Simulation summary

Task: estimate the SevenNet-0 (machine-learned potential) result for Nb2VSnO8 [Imm2] (remark: doubtful: the cell and its end members may not have kept one structure).
Answer: ΔE_mix vs. Immm VSn3O8 and Immm Nb3VO8 -22.33 meV atom⁻¹